Computed values

[PET-OMat-S (machine-learned potential)] IrTi5Hf2Si8 in Pm, monoclinic: lowest optical phonon at the zone centre (negative if imaginary) = 62.92 cm⁻¹
[GFN1-xTB (tight binding)] ordered W0.875Mo0.125 in P-4m2, tetragonal, +1.6% axial strain in the [001] direction: energy relative to the unstrained cell = 7.073 meV/atom, uniaxial stress, positive in tension = 7.473 GPa
[r²SCAN] BiCs3 in Fm-3m, cubic: shear modulus (Hill average) = 4.78 GPa, Young's modulus (Hill average) = 12.42 GPa, elastic constant C11 = 12.37 GPa, elastic constant C12 = 9.38 GPa, elastic constant C44 = 9.85 GPa
[GGA-PBE] Ni2Fe3 in C2/m, monoclinic, -1.5% axial strain in the [001] direction: calculated band gap = 0.00 eV
[GW (G0W0@PBE)] Si2N2O in Cmc2_1, orthorhombic, biaxial ε∥ = -1%, (001) plane: calculated smallest direct gap = 7.268 eV
[GGA-PBE] ordered Si0.5Ge0.5 in P6_3/mmc, hexagonal: volume = 18.3 Å³ per atom
[MACE-MPA-0 (machine-learned potential)] TaHfSrBaO6 in F-43m, cubic: bulk modulus = 155 GPa
[GGA-PBE] AlBiLu2O6 in I4/m, tetragonal (remark: doubtful: it includes the strain energy of another functional's geometry): energy of formation = -2.31 eV per atom
[GFN1-xTB (tight binding)] In3P2As in Pmn2_1, orthorhombic: volume = 27.0 Å³ per atom
[GGA-PBEsol] monoclinic HfO2 in P21/c: energy relative to the fluorite structure = -69.45 meV/atom
[revTPSS] Cd4As2Se in P-6m2, hexagonal: density of states within about 0.2 eV of the Fermi level = 0.078 states/eV per atom
[GGA-PBEsol] Zr7P4O8 in P-1, triclinic, +0.5% axial strain in the [010] direction: energy relative to the unstrained cell = 0.094 meV/atom, uniaxial stress, positive in tension = 0.499 GPa
[GFN1-xTB (tight binding)] GaIn2N3 in P3m1, trigonal, biaxial ε∥ = -3%, (0001) plane: volume = 15.1 Å³ per atom
[HSE06@PBE] ordered W0.75Mo0.25Se1.5Te0.5 in Pm, monoclinic, biaxial ε∥ = -1.6%, (001) plane: calculated band gap = 1.23 eV
[GGA-PBE] V2HfO6 in C222, orthorhombic, FM ordering: volume = 20.7 Å³ per atom
[GGA-PBEsol] TlZn3PAs2 in P-6m2, hexagonal: energy of formation = 0.00 eV per atom